| Formula | System | Functional | Remark | Binding energy (positive if bound) relative to 2 separate atoms of interstitial H 7.0 Å into the 4H-SiC (Fermi level at mid-gap of 4H-SiC) [eV] |
|---|---|---|---|---|
| a Si vacancy with added 2 H near the interface of SiO2 on the polar faces of 4H-SiC | 0.7 Å into the 4H-SiC from interface 1, the Si face, (0001), of 4H-SiC against SiO2 | r2SCAN | one site in one model; the defect moves or rebonds away from this site; includes a wider rearrangement of the stack; not checked against measurements | 7.31 |